DFT results

r2SCAN meta-GGA predicts that OsScBaO₆ in P312 has a product of resistivity and electron mean free path along the least favourable axis of 157 ×10⁻¹⁶ Ω m² and a spin polarisation of the current of 100 %. r2SCAN meta-GGA predicts that Zn₄PdCa₂Si₃ in P-4m2 has a product of resistivity and electron mean free path along the least favourable axis of 39.9 ×10⁻¹⁶ Ω m². r2SCAN meta-GGA gives SnCo₅Sc₂B₂ in P4/mbm a product of resistivity and electron mean free path along the least favourable axis of 37.6 ×10⁻¹⁶ Ω m² and a spin polarisation of the current of 55 %. r2SCAN meta-GGA gives CuHf₄P in P4/mcc a product of resistivity and electron mean free path along the least favourable axis of 19.5 ×10⁻¹⁶ Ω m².